When Ba2CoIn (R3m) is calculated with DFT (r2SCAN), the lowest Γ-point phonon frequency excluding acoustic modes (imaginary reported as negative) is 40.70 cm-1.
We ran DFT (r2SCAN) on TiTaC2 (P4mm) and found that its length of lattice vector a is 3.115 angstrom, its unit cell dimension c is 13.19 angstrom, its density is 9.843 g/cm^3 and its average nearest-neighbor distance is 2.162 angstrom.
When RuW3 (Immm, #71) is calculated with hybrid DFT (HSE06), the calculated energy gap is 0.00 eV.
When Ru2LaBGe2 (P4/mmm, #123) is calculated with SOGGA, the formation enthalpy is -0.62 eV atom⁻¹.
We ran HISS+SOC on Al3GaIn4As8 (I-4m2, #119) (on the lattice of In4GaAl3Sb8) (remark: doubtful: the gap is so narrow that the bands may be crossed or inverted) and found that its calculated smallest direct gap is 0.119 eV.
When Fe2Si (P-3m1) is calculated with LDA (VWN), the calculated energy gap is 0.00 eV.
We ran hybrid DFT (HSE06) on NbAl (Fd-3m) (on the lattice of WAl) and found that its DOS within ~0.2 eV of EF is 0.456 states/eV per atom.
When Al2SSe2 (Cc) is calculated with DFT (LDA), the calculated smallest direct gap is 2.339 eV.
We ran DFT (r2SCAN) on Sr2Ba2P2O (I4/mmm, #139) (remark: without LO-TO splitting) and found that its highest-frequency Γ mode without LO–TO splitting is 341 cm-1.
When ZnNiBaCl6 (P312, #149) is calculated with DFT (LDA), the V/N is 24.0 Å³/atom.
When B2NP (P-4m2) (at 2 GPa) is calculated with DFT-PBEsol, the lowest Γ-point phonon frequency excluding acoustic modes (imaginary reported as negative) is 255.8 cm-1, the orientation-averaged phonon thermal conductivity at 300 K is 104.6 W m⁻¹ K⁻¹, the lattice thermal conductivity κ⊥ (normal to c) at 300 K is 114.4 W m⁻¹ K⁻¹, the c-axis lattice thermal conductivity at 300 K is 85.01 W m⁻¹ K⁻¹ and the directionally averaged lattice thermal conductivity at 300 K without isotope scattering is 111.0 W m⁻¹ K⁻¹.
We ran PET-OMat-S (machine-learned potential) on MoTi7 (P4/mmm, #123) and found that its lowest Γ-point phonon frequency excluding acoustic modes (imaginary reported as negative) is -90.01 cm-1.
When InYSe2S (Cc, #9) is calculated with DFT-PBEsol (remark: doubtful), the total (electronic + ionic) dielectric constant is 20.9.
We ran PBEsol+D3(BJ) on AlNO4 (P21, #4) and found that its effective mass of electrons is 0.56 mₑ.
We ran r2SCAN+D3(BJ) on PdNa2H6 (Fm-3m, #225) (+3% uniaxial strain along [001], other dimensions held) and found that its calculated energy gap is 3.12 eV.
When RbGeAs (P3m1, #156) is calculated with DFT-PBEsol (remark: doubtful), the ⟨ε∞⟩ is 12.47 and the n_avg (long-wavelength limit, mean over directions) is 3.531.
When ReSeTe (P3m1, #156) (on the lattice of CrSeTe) is calculated with vdW-DF-cx, the DOS within ~0.2 eV of EF is 0.863 states/eV per atom, the average Fermi velocity is 2.368 10⁵ m/s, the spin polarization near the Fermi level is 71.11 % and the maximum site-projected spin moment is 0.979 Bohr magnetons.
When Hf2ZrSSe5 (P3m1, #156) is calculated with rVV10, the V/N is 25.4 Å³/atom.
We ran MACE-MPA-0 (machine-learned potential) on Al3Cu2PdZr3 (P-62m, #189) and found that its GH is 53.61 GPa, its VRH Young's modulus is 138.7 GPa, its elastic tensor component C11 is 170.7 GPa, its elastic tensor component C12 is 65.67 GPa, its elastic tensor component C13 is 92.91 GPa and its elastic tensor component C33 is 164.1 GPa.
We ran DFT (LDA) on AgCuS2C2O6F6 (R3, #146) and found that its V/N is 12.4 Å³/atom.
When Pd3In2 (I4/mmm) (on the lattice of Pd3Al2) is calculated with DFT (r2SCAN), the calculated energy gap is 0.00 eV.
When PtCuCaSi2 (I-4m2, #119) (+1.2% biaxial strain in the (001) plane) is calculated with hybrid DFT (HSE06), the calculated energy gap is 0.00 eV.
We ran DFT-PBEsol on Mn2LiNaCs2Te4 (C222, #21) (remark: not the ground state) and found that its formation enthalpy is -0.65 eV atom⁻¹.
When ZrTiSi2 (Pmc21) is calculated with DFT-PBEsol, the lowest Γ-point phonon frequency excluding acoustic modes (imaginary reported as negative) is 144.5 cm-1, the dimensionless electron–phonon coupling λel-ph is 0.134 and the mean free path of electrons at 300 K is 14.53 nm.